DFT-r2SCAN gives nickel ruthenium germanide (Ni3RuGe2) in #26 a density of states at the Fermi level of 0.39 per eV per atom.
DFT-r2SCAN gives intermetallic LaPt4In in #65 a plasma energy of 4.30 eV, a root-mean-square Fermi velocity of 6.41 ×10⁵ m/s, a figure of merit ρ0λ of 18.0 ×10⁻¹⁶ Ω m², a ħω_p,min of 4.12 eV, a maximum plasma frequency of 4.60 eV and a ρ × λ (best axis) of 15.9 ×10⁻¹⁶ Ω m².
DFT-r2SCAN predicts that Lu4Te4O26S4 in #2 has an electron density-of-states effective mass of 3.2 m_e, an effective conduction band density of states (300 K) of 1.4e+20 cm^-3, a gap to the next-higher conduction band of 0.58 eV, an effective mass of a hole (m*h) of 8.4 m_e, a mh* (DOS) of 8.0 m_e and an effective density of states in the valence band at 300 K of 5.7e+20 cm^-3.
r2SCAN+SOC gives C11H19N3O3 in #1 a spin-orbit-induced spin splitting in the valence band of 0.00 meV and a conduction-electron spin splitting of 0.00 meV.
r2SCAN+rVV10 predicts that hafnium zirconium sulfide (HfZr2S6) in #12 has a calculated direct band gap deformation potential ∂Eg,dir/∂ln V of 3.65 eV and a B of 29.3 GPa.
DFT-r2SCAN gives CsC8 (caesium graphite) in #180 an absorptive part of the interband relative permittivity at 3 eV of 0.67 and an absorptive part of the interband relative permittivity at 5 eV of 2.2.
r2SCAN+U predicts that potassium cerium manganese oxide (K2CeMnO4) in #10 has a ΔEf of -2.46 eV/atom.
DFT-r2SCAN gives WMoSi4 in C2/m a spectral extent of optical hyperbolicity of 0.00 eV and a mean interband ε″ (800–2500 nm) of 3.5.
r2SCAN+SOC gives BiCO3F in #189 a spin-orbit-induced spin splitting in the valence band of 0.00 meV and a conduction-electron spin splitting of 0.00 meV.
r2SCAN+U predicts that Mn5P6O22 in #14 has a magnetization M of 0.64 μ_B/atom.
DFT-r2SCAN predicts that Ta2Si2O12S in #9 has a number of 2p electrons per oxygen atom in filled states of 5.0 and a barycentre of the filled part of the O 2p band referenced to the valence band edge Ev of -2.95 eV.
r2SCAN+rVV10 predicts that intermetallic MgBi2 in #63 has an absorptive part of the interband relative permittivity at 0.5 eV of 50, an absorptive part of the interband relative permittivity at 0.75 eV of 45, an absorptive part of the interband relative permittivity at 1 eV of 45, an absorptive part of the interband relative permittivity at 1.25 eV of 40, an absorptive part of the interband relative permittivity at 1.5 eV of 35 and an absorptive part of the interband relative permittivity at 2 eV of 21.